DFT results

r2SCAN gives a regular Si-Si bond with added H and NH2 near the interface of nitrided SiO2 on Si(001) (in the silicon, 1.2 Å away from interface 1) (remark: one site in one model; a metastable level in HSE06; a lower structure may be missing; the same calculation in HSE06 missed its lab check) a defect level (+2/+1) above EV of silicon of 0.00 eV.
HSE06 predicts that an O vacancy with added H and OH near the interface of HfO2/SiO2 on Si(001) (a-SiO₂ region, 0.1 Å from interface 1 (top face of Si(001) facing SiO₂)) (remark: one site in one model; one charge is only metastable; a lower structure may be missing; this method missed its lab check) has a defect level (+2/0) above EV of silicon of -0.23 eV and a defect level (+1/0) above EV of silicon of -0.57 eV.